First-principles data

DD-r2SCANH with spin-orbit coupling gives strontium zirconate (SrZrO3) (space group C222_1) a calculated electronic band gap of 6.22 eV.
r2SCAN+rVV10 gives In3SbS4 (space group P-4m2) a calculated electronic band gap of 0.00 eV.